First-principles data

When CH2C(O)CCHCHC adsorbed on Pt(111) is calculated with r2SCAN+rVV10//rev-vdW-DF2 (remark: the same calculation in rev-vdW-DF2 missed its lab check), the formation energy E_f with respect to gaseous CH4, H2O and H2 is 7.29 eV.
When the band of the Ru-C stretch of CH bonded to two C, Pt and Ru (mixed with the skeletal bend at CH bonded to two C, Pt and Ru; 2 modes per cell) at the reacting site after the step Pt(MeCp)Me3 → C9H15Pt* + H* (Pt(MeCp)Me3 dissociates at a C-H bond of the ring's methyl) on uncovered (0001) face of ruthenium (slab model with a cell area of 1.0 nm²) is calculated with DFT (PBEsol) (remark: not checked against measurements; the product may have lower forms), the IR band intensity per simulation cell (electric field along the surface normal) is 11 km/mol.
When an ordered monolayer of the carboxylic acid C12H24O3 (R-COOH → RCOO* + ½ H2, R = 11-hydroxyundecyl) on clean W(110) single-crystal surface (2-molecule cell, 4.04 molecules/nm²) is calculated with BEEF-vdW on rev-vdW-DF2 geometries (remark: not checked against measurements; a carboxylate has bent over, and binds through its carbon too), the reaction energy per molecule relative to the uncoated surface and gas-phase molecules (negative = favorable) is -2.47 eV.
We ran DFT (PBEsol) on the [1-10] step on the (110) surface of rhodium in Fm-3m, no. 225 (no reconstruction, monolayer-high, from the (5 5 -1) vicinal surface with 9.4 Å wide terraces) (remark: rough, as it depends on the slab's thickness; such dipoles came out smaller than the few measured ones) and found that its step-induced dipole moment μ per edge repeat (μ > 0 lowers the work function) is -0.057 D.
When one impact of a neutral 50 eV Ar atom on rearranged form of bare β-Si3N4(0001) (incident at 75° from the normal, on a line that passes 1.55 Å from N 0.5 Å below the top and 1.64 Å from Si 0.9 Å below the top, slab at 0 K, depths below the host's highest atom, negative above it) is calculated with r2SCAN molecular dynamics (remark: one trajectory, not a mean), the depth of the incident particle at 0.8 fs is -2.96 Å, the depth of the incident particle at 5 fs is -2.80 Å, the depth of the incident particle at 9.2 fs is -2.63 Å, the depth of the incident particle at 13.4 fs is -2.46 Å, the depth of the incident particle at 17.6 fs is -2.29 Å and the depth of the incident particle at 21.7 fs is -2.13 Å.
When one impact of a neutral 25 eV Ar atom on α-cristobalite SiO2(101) with 2.4 OSiMe3 and 2.4 OH per nm² (incident along the normal, on a line that passes 1.79 Å from H 0.4 Å above the top and 1.19 Å from H 0.1 Å below the top, slab at 0 K, depths below the host's highest atom, negative above it) is calculated with r2SCAN molecular dynamics (remark: one trajectory, not a mean), the projectile d_NN (t = 38.1 fs) is 2.31 Å, the projectile d_NN (t = 44.5 fs) is 2.44 Å, the projectile d_NN (t = 61.5 fs) is 1.72 Å, the projectile d_NN (t = 83.7 fs) is 2.14 Å, the projectile d_NN (t = 158.7 fs) is 2.14 Å and the projectile d_NN (t = 259.2 fs) is 2.34 Å.
When the gas-phase formation of Mo(HCOO)F4 and HF from MoF5 and HCOOH by protonolysis is calculated with ωB97X-D3(BJ), the Mo–F bond distance (reacting bond, first reactant) is 1.81 Å, the Mayer bond order of the reacting Mo-F bond in the first reactant is 0.96, the Mo Hirshfeld charge (first reactant) is 1.08 e, the r(H-O) for the reacting bond of reactant 2 is 0.97 Å and the Mayer's bond order for the reacting hydrogen-oxygen bond in the second-listed reactant is 0.95.
We ran PBEsol ΔSCF on r2SCAN+rVV10 geometries on an N atom (bonded to 2 Si and 2 Ti of the surface) of reacted Co(CO)3(NO) (split into C3CoO3 (on Si and Ti), N (on Si and Ti) and O (on Si and Ti)) on bare C54-TiSi2(001) (coverage 0.64 per nm²) (remark: not checked against measurements; the thin slab distorts; the surface is metastable, as it has a lower form; other products may be lower) and found that its N 1s BE shift (adsorbate-free surface WF added, ref. N bound to O and Co in Co(CO)3(NO) gas) is -7.68 eV.
We ran r2SCAN+rVV10 on rescaled r2SCAN geometries on Ar at an interstitial site (Ar(i)) in iridium in Fm-3m, no. 225 (Ar(g) → Ar at the minimum-energy site, 4 Ir in its coordination shell) (remark: not checked against measurements; the small cell strains the interstitial, raising its energy) and found that its heat of solution without zero-point correction is 15.70 eV and its solution energy E_sol with r²SCAN ZPE is 15.77 eV.
When the N-F pair (N(O)–F(O)) in theta-alumina (charge -1, spin 1/2, on the O site with 3 Al at a mean 1.83 Å and the O site with 4 Al at a mean 1.93 Å, about C1 symmetry, nucleus: F with 2 Al at 1.82 to 1.89 Å, part of the defect, 1.82 Å from the atom with the most spin) is calculated with HSE06 hybrid DFT (remark: this charge is never the stable one), the spin density integrated over the atom's Voronoi cell is 0.080 electrons, the PAW-sphere s spin population of the atom is 0.010 electrons and the net p-electron spin within the atom's projector augmented-wave sphere is 0.018 electrons.
We ran PBEsol ΔSCF on r2SCAN+rVV10 geometries on a surface O atom (bonded to 2 Zr, and to Zn of the adsorbate; level with the adsorbate-free surface's top heavy atom) beside intact adsorbed ZnEt2 on clean (-111)-oriented monoclinic ZrO2 surface (adsorbed at a surface density of 0.75 × 10¹⁴ per cm²) (remark: its lab check passed, but had no case like this) and found that its O 1s core-level binding energy (CLBE, from the surface's pre-adsorption vacuum level, aligned to one measured peak) is 534.62 eV and its O 1s CLS relative to the substrate component is -0.71 eV.
When the reaction AsH2* + H* → AsH* + H2(g) (elimination from an adsorbed fragment; the group's H leaves with the other site's H) at two bonded surface atoms (Ge-AsH2 and Ge-H) on Ge(110) surface with its remaining dangling bonds terminated by H (1.36 nm² simulation cell) is calculated with HSE06-D3(BJ)//r2SCAN+rVV10 (remark: not checked against measurements), the reaction energy to separated products at the most favourable site found is 1.39 eV.